{"formula": "gaseous (CH2SiCl2)2", "case": "name: 1,1,3,3-tetrachloro-1,3-disilacyclobutane", "xc": "PBE0-D3(BJ)//ωB97X-D3(BJ)", "remark": "this method's mean absolute error is over its lab check's limit", "EA_adiab [eV]": 0.67}
{"formula": "gaseous AlHMe2", "case": "name: hydridodimethylaluminium (DMAH)", "xc": "PBE0-D3(BJ)//ωB97X-D3(BJ)", "remark": "not checked against measurements; the ion is at best metastable", "EA_adiab [eV]": 0.11, "anion VDE [eV]": 0.76}
{"formula": "gaseous CH2=CHCN", "case": "name: acrylonitrile", "xc": "r²SCAN-D4//ωB97X-D3(BJ)", "remark": "this method's mean absolute error is over its lab check's limit; more diffuse functions might bind the anion more; the ion is at best metastable; a dipole-bound anion wouldn't show in this basis", "EA_adiab [eV]": 0.20}
{"formula": "gaseous ZnH(NH2)", "case": "name: amidohydridozinc", "xc": "r²SCAN-D4//ωB97X-D3(BJ)", "remark": "not checked against measurements; more diffuse functions might bind the anion more; the ion is at best metastable", "EA_adiab [eV]": -0.26, "anion VDE [eV]": 0.36}